Within r2SCAN meta-GGA, Zn6Se2Te3S in P1 is found to have a V/N of 24.9 A^3/atom.

Within r2SCAN meta-GGA, trigonal LaAgCdSb2 in No. 156 is found to have a V/N of 28.8 A^3/atom.

tetragonal Y3Sc2AlN6 in No. 123 was studied in r2SCAN meta-GGA, where its V/N equals 12.8 A^3/atom.

Within DFT (PBEsol), rhombohedral TiTaAgC in No. 160 is found to have a V/N of 14.2 A^3/atom.